Simulation summary

compound; symmetry; system; theory; remark; result; measured
Cd3F2Br4; I4/mmm; -; PBEsol; -; "cell parameter a 7.921 Å; cell parameter along the c axis 8.476 Å; volumetric mass density 4.340 g/cc; nearest-neighbor distance averaged over all atoms 2.411 Å; average distance from Br to its 3 nearest neighbors 2.751 Å"; -
Sn4SiGe3O16; Imm2; -; r2SCAN+rVV10; -; formation enthalpy -1.98 eV per atom; -
Ir3 O8 Ru1; No. 65; (100)-oriented surface, slab thickness = 9.5 Å; PBEsol; -; calculated Eg 0.00 eV; -
ordered Mg0.5Zn0.5SnO3; No. 146; Bi_Zn defect, 1/4 substitution; SevenNet-l3i5 (machine-learned potential); -; substitution energy E_sub 1.96 eV; -
ordered W0.25Mo0.75Se2; No. 187; In_Mo defect (site 1 of 2), 1/9 substitution; r2SCAN+D3(BJ); -; "cell parameter a 3.339 Å; cell parameter along the c axis 26.01 Å; mean dopant–neighbour distance over the 6 closest atoms 2.727 Å; change in cell volume per atom 2.159 %"; -
Mg4AsBr3Cl2; P-62m; Cu substituting for Mg (next to 2 As and 3 Br), 6.25% Cu; HSE06; doubtful; total magnetic moment per cell 1 μB; -
Ga1 Pt2 Sb1; No. 31; -; PET-OMat-S (machine-learned potential); -; formation enthalpy -0.49 eV per atom; -
NbOI2; C2; sheet, 1 layer; r2SCAN+rVV10; -; cleavage energy 0.26 J/m2; -
CaCdCl4; C2/m; -; r2SCAN+D3(BJ); -; electron effective mass m* 0.50 m0; -
TlSe-type thallium indium diselenide; -; (101)-oriented surface, slab thickness = 10.4 Å; r2SCAN; doubtful: it includes the strain energy of another functional's geometry; surface energy per unit area 0.47 J/m2; -
Sn4SSe2Te; Pmmm; -; PBE; -; formation enthalpy -0.37 eV per atom; -
ordered Sb2Se0.5Te2.5; No. 12; 2D sheet, 1L nanosheet; HSE06@PBE; -; ionization energy 5.07 eV; -
Ag2CO3; P21/m; -; LDA; -; calculated Eg 0.48 eV; band gap = 2.5 eV (monoclinic)
lithium hexafluoromanganate(IV); No. 136; V_Li⁰ defect, calculated in a cell of 36 atoms; TPSS; -; "calculated widest band gap in the vicinity of the Fermi level 2.101 eV; calculated energy gap between occupied and unoccupied states 0.000 eV"; -
ordered Ba0.5Sr0.5HfO3; No. 121; (100)-oriented surface, slab thickness = 8.7 Å; PBEsol; -; surface energy per unit area 1.35 J/m2; -
hcp copper; -; -; PBEsol; -; "N(E) within ~0.2 eV of EF 0.324 states/eV per atom; avg. Fermi velocity vF 9.607 10⁵ m/s"; -